One N2 molecule in amorphous Zr2Al2O7 (at one cell's lowest site, centred 2.51 Å from the nearest atom of the undisturbed glass, closest contact N to Al 2.16 Å, at rest) was studied in r²SCAN+rVV10 (remark: a learned potential made the glass; for the intact gas, which may also react with the glass), where its highest harmonic frequency of the guest (host atoms fixed) equals 2490 1/cm, its 2nd largest harmonic wavenumber of the guest species with the host immobilized equals 370 1/cm, its 3rd highest harmonic eigenfrequency of the guest with the glass immobilised equals 320 1/cm, its harmonic wavenumber ν̃ of the 4th highest guest mode in a rigid glass matrix equals 310 1/cm, its harmonic wavenumber ν̃ of the 5th highest guest mode in a rigid glass matrix equals 260 1/cm and its harmonic wavenumber ν̃ of the 6th highest guest mode in a rigid glass matrix equals 240 1/cm.
Within r²SCAN+rVV10//rev-vdW-DF2, the F-transfer step from adsorbed SiHF2 to the Ir(100) surface, SiHF2* → SiHF* + F* (remark: the same calculation in rev-vdW-DF2 missed its lab check; only an estimate, as no saddle converged; further bonds break past the saddle; the top lies below the separated reactants or products) is found to have a forward barrier Ea,fwd, referenced to the adsorbed reactant of 0.51 eV.